Compound  Symmetry  Theory  Result
orthorhombic Ru3LaSi2  Cccm, no. 66  r2SCAN  crystallographic density Dx 8.35 g/cc; energy above the lowest-energy combination of other phases 99 meV per atom; crystal binding energy relative to isolated atoms 6.05 eV/atom; N(EF) 0.62 per eV per atom
orthorhombic OsPa  Cmcm, no. 63  r2SCAN  crystallographic density Dx 16.59 g/cc; crystal binding energy relative to isolated atoms 7.74 eV/atom; N(EF) 0.672 per eV per atom
tetragonal AlInCdSe4  I-4, no. 82  r2SCAN+rVV10  crystallographic density Dx 4.95 g/cc; energy above the lowest-energy combination of other phases 0 meV per atom; crystal binding energy relative to isolated atoms 3.48 eV/atom
chalcopyrite BeGeAs2  -  r2SCAN+rVV10  crystallographic density Dx 4.90 g/cc; crystal binding energy relative to isolated atoms 3.76 eV/atom
trigonal Ir2CdO6  P-31m, no. 162  r2SCAN  crystallographic density Dx 8.90 g/cc; energy above the lowest-energy combination of other phases 64 meV per atom; crystal binding energy relative to isolated atoms 4.49 eV/atom
monoclinic Sc3SbSe6  C2/m, no. 12  r2SCAN+rVV10  crystallographic density Dx 4.77 g/cc; energy above the lowest-energy combination of other phases 51 meV per atom; crystal binding energy relative to isolated atoms 4.67 eV/atom
rhombohedral Al2Na3F9  R-3m, no. 166  r2SCAN  crystallographic density Dx 3.15 g/cc; energy above the lowest-energy combination of other phases 68 meV per atom; crystal binding energy relative to isolated atoms 4.78 eV/atom
triclinic Au4P2S6  P1, no. 1  optB86b-vdW  crystallographic density Dx 6.64 g/cc